First-principles data

Task: estimate the GGA-PBEsol result for Ba₂PbSrO₄ (space group Cmmm) (remark: doubtful: the cell and its end members may not have kept one structure).
Answer: ΔE_mix vs. Cmmm Ba₃SrO₄ and Cmmm Pb₃SrO₄ -7.752 meV atom⁻¹